According to DFT-r2SCAN, NiAcC2 (Pmc2_1, no. 26) has a shear modulus of 76 GPa and a Young modulus of 190 GPa.
At the DFT-r2SCAN level, Sm2Ni2In (Cmmm) shows a shear modulus of 34 GPa and a Young modulus of 90 GPa.
According to DFT-r2SCAN, Sn4Ru3Sb3 (Im-3m, no. 229) has a shear modulus of 85 GPa and a Young modulus of 208 GPa.
At the DFT-r2SCAN level, Zn2Ni5B2As (P4/mbm, no. 127) shows a shear modulus of 43 GPa and a Young modulus of 120 GPa.
At the DFT-r2SCAN level, Ni2Te (P-3m1, no. 164) shows a shear modulus of 16 GPa and a Young modulus of 42 GPa.
According to DFT-PBEsol, Mg2Tl2S3 (R-3m, no. 166) has a shear modulus of 16 GPa and a Young modulus of 40 GPa.
According to r2SCAN+rVV10, Sr4Pt (Cmce) has a shear modulus of 10 GPa and a Young modulus of 24 GPa.
At the DFT-r2SCAN level, Pt5RuNi6 (Pmmm, no. 47) shows a shear modulus of 95 GPa and a Young modulus of 250 GPa.
According to DFT-PBEsol, WTi3C4 (P6_3/mmc, no. 194) has a shear modulus of 217 GPa and a Young modulus of 526 GPa.
According to DFT-PBEsol, Zr6Ba2N9 (P-31m, no. 162) has a shear modulus of 91 GPa and a Young modulus of 229 GPa.
At the DFT-r2SCAN level, Dy10TiSi9O34 (Cm) shows a shear modulus of 60 GPa and a Young modulus of 158 GPa.
According to r2SCAN+rVV10, RbY5Te14 (P21/m) has a shear modulus of 17 GPa and a Young modulus of 42 GPa.
At the DFT-r2SCAN level, K8Tl3MgTaO3F12 (I4mm) shows a shear modulus of 19 GPa and a Young modulus of 51 GPa.
According to DFT-r2SCAN, Nb3BiNa12O16 (R3m, no. 160) has a shear modulus of 49 GPa and a Young modulus of 120 GPa.
According to DFT-r2SCAN, FeCo4Al (C2/m) has a shear modulus of 102 GPa and a Young modulus of 258 GPa.
At the r2SCAN+rVV10 level, SnPbPt2Th2 (P-4m2, no. 115) shows a shear modulus of 47 GPa and a Young modulus of 124 GPa.